Simulation summary

Crystal, Space group, Case, Functional, Remark, Result
Ba-doped monoclinic Hf0.5Zr0.5O2 (P21/c) with Ba on 3.12% of cation sites and charge-compensating vacancies on 1.56% of O sites, -, "clamped to the polar phase's (001) plane at +3% biaxial strain, in its own lowest orientation, one quasi-random Zr16Hf15BaO63 cell", HSE06 on r2SCAN+rVV10 geometries, not checked against measurements, "highest occupied level relative to that of the polar Pca2_1 film, aligned at the anions -0.02 eV; E_CBM − E_CBM(polar Pca21 film), aligned at the anions 0.21 eV"
reaction 5 TiCpCl3(g) + 31/4 Si3H8(g) → Ti5Si3(s) + 5 cyclo[CH(SiH3)CHCHCHCH](g) + 15/2 SiCl2(g) + 8 H2(g) + 31/4 SiH4(g), -, -, CCSD(T) with measured sublimation enthalpies and rev-vdW-DF2's formation energy of the solid, -, Δ_rH(298 K) 13.63 eV
ordered Ga0.5Al0.5Sb, P-4m2, "Ni incorporated on the Al sublattice, an ordered alloy", r2SCAN+rVV10 with HSE06 band edges, this method missed its lab check, q_max (stable charge states) 0.00 e
the reaction H2* → 2 H* on Mo(110) precovered with 3.6 PF3 per nm², -, 1.12 nm² cell, harmonic transition-state theory on RPBE//rev-vdW-DF2, it may split as it lands, log₁₀ of the forward rate constant k_f (s⁻¹) at 200 °C 8.9; log₁₀ of the forward rate constant k_f (s⁻¹) at 300 °C 9.6; log₁₀ of the forward rate constant k_f (s⁻¹) at 400 °C 10.2
monoclinic ZrO2, P21/c, "Cl on O's site next to interstitial F, charge +1, spin 1/2, on the O site with 3 Zr at a mean 2.09 Å, about C1 symmetry, nucleus: O with 3 Zr at 2.18 to 2.37 Å and 1 Cl at 2.21 Å, with the most spin", DFT-HSE06, this charge is never the stable one, net p-electron spin within the atom's projector augmented-wave sphere 0.571 electrons
amorphous SiO2 surface at a coverage of 4.1 OH per nm², -, "C atom (in C11H24N3Zr; bonded to 3 H and N; C-N 1.47 Å; one of 4 alike) of reacted ZrCp(NMe2)3 (turned into C11H24N3Zr (with H from the slab, on O)), coverage 0.69 per nm²", PBEsol ΔSCF on r2SCAN+rVV10 geometries, "not checked against measurements; one small patch, and a learned potential made the glass; the surface is metastable, as it has a lower form; other products may be lower", shift in C 1s binding energy from that of C bonded to 3 H and N in tris(dimethylamido)cyclopentadienylzirconium vapour -0.13 eV
amorphous In-Ga-Zn oxide (In:Ga:Zn = 2:1:3), -, "In atom (neighbours O at 2.06, 2.09, 2.16, 2.16 and 2.19 Å; nearest metal Zn at 2.99 Å; 4.42 Å from the defect) at an O vacancy with one H 3.0 Å away (charge 0; as H on metal; the missing O was bonded to 2 In and 2 Zn; the metals nearest to the vacant site are In at 1.8 Å, Zn at 2.1 Å, Zn at 2.1 Å, Zn at 2.5 Å and Zn at 3.4 Å)", DFT-r2SCAN, not checked against measurements; a learned potential made the glass; the structure isn't a minimum in HSE06; this method's Ga and In couplings were 30 to 70% too small in two measured radicals; the isotropic part lacks core polarization; this form is never the stable one in HSE06, isotropic hyperfine parameter a for In-115 90.0 MHz; ¹¹⁵In A-tensor principal value (smallest by absolute value) 87.0 MHz; middle eigenvalue of the In-115 hyperfine matrix (ordered by magnitude) 87.6 MHz; largest-magnitude principal value of the ¹¹⁵In hyperfine tensor 95.2 MHz
pristine cobalt (0001) substrate, -, "C atom (bonded to 3 H and Pt; one of 3 alike) of intact adsorbed Pt(MeCp)Me3, coverage 1.19 per nm²", r2SCAN ΔSCF on r2SCAN+rVV10 geometries, "not checked against measurements; at best metastable, as a reacted form is lower", "initial-state part of the C 1s shift (relative to C bonded to 3 H and Pt in gaseous Pt(MeCp)Me3, after adding the adsorbate-free surface's work function) 1.83 eV"
O vacancy with 2 N in place of 2 O beside it near the interface of amorphous SiO2 on β-Ga2O3(-201), -, 1.0 Å into the β-Ga2O3 from interface 1, DFT-HSE06, one site in one model; the defect moves or rebonds away from this site; includes a wider rearrangement of the stack; this method missed its lab check, ε(+1/0) − E_VBM(β-Ga2O3) 2.35 eV
bare w-ZnO(10-10), -, "surface Zn atom (bonded to 3 O, and to Cl of the adsorbate; 0.2 Å below the adsorbate-free surface's top heavy atom) beside the adsorbed product of the step Si2Cl6 → SiCl3* + SiCl3* (SiCl3 = trichlorosilyl), coverage 0.75 per nm²", r2SCAN+rVV10, the product may have lower forms, min. Zn-O bond distance 1.88 Å; longest Zn–O bond 1.96 Å; length of the Zn-Cl bond to the adsorbed species 2.56 Å
gaseous Ti(vinyl)(OMe)3, -, name: trimethoxo(vinyl)titanium, G0W0@ωB97X-D3(BJ)//ωB97X-D3(BJ), not checked against measurements, "binding energy of occupied level 7 counted down from the HOMO, degenerate levels counted once 14.9 eV; binding energy of occupied level 8 counted down from the HOMO, degenerate levels counted once 15.2 eV; binding energy of occupied level 9 counted down from the HOMO, degenerate levels counted once 15.4 eV; binding energy of occupied level 10 counted down from the HOMO, degenerate levels counted once 15.4 eV; binding energy of occupied level 11 counted down from the HOMO, degenerate levels counted once 15.6 eV; binding energy of occupied level 12 counted down from the HOMO, degenerate levels counted once 18.0 eV"
hydroxylated α-Al2O3(0001) slab carrying 15.3 bridging OH groups per square nanometre, -, "reaction O-H* + (O)2Ta(NtBu)(NEt2)* → (O)3Ta(NtBu)* + HNEt2 (later ligand exchange; following O-H* + Ta(NtBu)(NEt2)3 → O-Ta(NtBu)(NEt2)2* + HNEt2 and then O-H* + O-Ta(NtBu)(NEt2)2* → (O)2Ta(NtBu)(NEt2)* + HNEt2; the grafted Ta is bonded to two O and one OH of the surface), 1.37 nm² cell", transition-state theory on RPBE//r2SCAN+rVV10, r2SCAN+rVV10 missed its lab check on barriers, log₁₀[k(100 °C)/s⁻¹] for the barrier-crossing step 10.6; log₁₀[k(200 °C)/s⁻¹] for the barrier-crossing step 11.1; log₁₀[k(300 °C)/s⁻¹] for the barrier-crossing step 11.4; log₁₀[k(400 °C)/s⁻¹] for the barrier-crossing step 11.7
gaseous Cu(MeCp)2, -, name: bis(methylcyclopentadienyl)copper, PBE0-D3(BJ)//ωB97X-D3(BJ), not checked against measurements, vertical ionization energy 6.84 eV; E(neutral) − E(anion) with both at the neutral equilibrium geometry 1.45 eV; adiabatic electron affinity 1.89 eV
gas-phase reaction CH2CNCCH → CH2CN + CHC, -, -, ωB97M-V//PBE0-D3(BJ), "not checked against measurements; unsure, as CCSD(T) disagrees", enthalpy change for the reaction at 298 K 369.6 kJ mol⁻¹
a-GaZnO (Ga:Zn = 5:1), -, "O atom (bonded to 2 Ga and 1 Zn; 3.04 Å from the defect) (the higher in coupling of 2 such) at an O vacancy with one H 2.9 Å away (charge -1; as H on metal; the missing O was bonded to 3 Ga; the metals nearest to the vacant site are Ga at 1.5 Å, Ga at 1.6 Å, Ga at 2.1 Å, Ga at 3.1 Å and Ga at 3.5 Å)", LAK on r2SCAN geometries, such values missed their lab check; a learned potential made the glass; metals trap two of the electrons, C_Q(¹⁷O) 5.52 MHz
zinc-blende GaAs, F-43m, "S on As's site next to a vacancy of Ga, charge 0, spin 1, about Cs symmetry, nucleus: As with 4 Ga at 2.45 to 2.47 Å, 4.07 Å from the atom with the most spin, mean of 2 alike", DFT-HSE06, the ground state is unsure; the isotropic part lacks core polarization; in a test radical the isotropic part was over 25% off the all-electron value, isotropic part of the ⁷⁵As hyperfine interaction 7.49 MHz; ⁷⁵As anisotropic hyperfine constant b (A∥ = a + 2b) 7.81 MHz
HfO2/SiO2 on Si(001), -, O atom (bonded to 1 Si at 1.57 Å and 1 Hf at 1.99 Å with an angle of 127°; 2.5 Å from the defect's centre; 0.3 Å into the amorphous HfO2 from the SiO2/HfO2 interface nearest the channel's upper face) at an O vacancy (charge 0; 2.7 Å into the amorphous HfO2 from the SiO2/HfO2 interface nearest the channel's upper face) in a stack, PBEsol ΔSCF on HSE06 geometries, atoms' shifts narrowly missed their lab check; one small model of the interface; a final state kept from drawing electrons into an empty level; includes this model's interface dipole, "O 1s core-level shift relative to the mean binding energy inside the defect-free amorphous SiO2 on the channel's upper face -1.46 eV; initial-state contribution to the O 1s core-level shift, referenced to the mean line in the defect-free amorphous SiO2 on the channel's upper face -0.85 eV; relaxation (final-state) component of the O 1s BE shift with respect to the mean line in the undefected amorphous SiO2 on the channel's upper face -0.61 eV"
reaction Ni(CH2CHCH2)(Cp)* → Ni(CH2CCH2)(Cp)* + H* on Si-terminated NiSi2(111) precovered with 2.6 N(CH3)2 per nm², -, 1.15 nm² cell, RPBE//rev-vdW-DF2, -, apparent activation energy relative to the gas-phase reactant 2.47 eV
Ru2Al3, I4/mmm, "one Br atom captured by the Ru monovacancy, Br next to 4 Ru and 5 Al, one Al atom moved from its own site to a site of Ru", PBEsol on rescaled r2SCAN geometries, "not checked against measurements; the small cell strains the interstitial, raising its energy", "interstitial Br–vacancy binding energy without zero-point correction (positive = attractive) 4.51 eV; Br–vacancy binding energy (relative to interstitial Br, positive for attraction, with r2SCAN ZPE correction) 4.52 eV"
monoclinic HfO2, P21/c, "N on O's site next to Ta on Hf's site, charge +1, spin 1/2, on the O site with 3 Hf at a mean 2.08 Å, about C1 symmetry, nucleus: Ta with 6 O at 1.94 to 2.17 Å and 1 N at 2.02 Å, part of the defect, 2.02 Å from the atom with the most spin", PBEsol on HSE06 geometries, this charge is never the stable one, site spin magnetisation (Voronoi-cell integration) -0.010 electrons
bulk InP (F-43m) in which Al substitutes for 6.25% of the In (N_Al = 1.2×10²¹ cm⁻³), -, "periodic array of neutral dopants, at the undoped r2SCAN+rVV10 lattice", DFT-r2SCAN, not checked against measurements, mean linear strain ε_lin if the fixed-cell constraint were released -0.485 %; linear lattice strain per unit dopant concentration -3.95 Å³; computed strain-only band gap change ΔE_g on doping 0.085 eV
SiO2 on Si0.75Ge0.25(001) strained to Si, -, Si atom (bonded to 3 Si at 2.35 to 2.43 Å; 2.0 Å from the defect's centre; 6.6 Å into the Si0.75Ge0.25 from the interface) at a Ge vacancy (charge -1; spin moment 1 μB; 7.7 Å into the Si0.75Ge0.25 from the interface) in a stack, PBEsol ΔSCF on HSE06 geometries, atoms' shifts narrowly missed their lab check; one small model of the interface; the alloy is an ordered stand-in; the frozen core made Si's shifts 12% too large in test molecules, "Si 2p core-level shift in the initial-state approximation, with respect to the same atom in the absence of the defect -0.27 eV; contribution of final-state screening to the silicon 2p XPS shift compared with the same atom without the defect -0.27 eV"
NiAl, Pm-3m, "randomly placed Pd atoms on Ni sites, 25.0 per 100 lattice sites, or 50% of the Ni sites", r2SCAN on PBEsol geometries, -, "electronic density of states at the Fermi energy, N(E_F) 0.34 states/(eV atom)"
a-InGaO (In:Ga = 1:2), -, "Ga atom (with a share of the trapped electrons; neighbours O at 1.86, 1.88 and 1.90 Å; nearest metal In at 2.50 Å; 2.56 Å from the defect) at interstitial H (charge -1; as a hydroxyl; nearest metals Ga at 2.3 Å, Ga at 2.4 Å, Ga at 2.6 Å, Ga at 3.0 Å and In at 3.3 Å)", LAK ΔSCF on r2SCAN geometries, "not checked against measurements; a learned potential made the glass; metals trap two of the electrons, and in HSE06 such forms are almost never as stable as charge +1; without the cell's charged background, about 0.2 eV higher per unit of positive charge", Ga 2p core-level binding energy shift relative to the Ga average in the defect-free film -0.22 eV